Calculated properties

SiCl2I2* on Si-terminated t-MoSi2(112) was studied in rev-vdW-DF2 (remark: an adsorbate has partly split), where its ΔZPVE on adsorption equals -0.02 eV, its Bader net charge Q_ads equals -0.87 e, its adsorption-induced work function shift Δφ for a surface area of 1.24 nm² per adsorbate equals 0.80 eV and its highest adsorbate normal-mode frequency (harmonic approximation) equals 448 cm-1.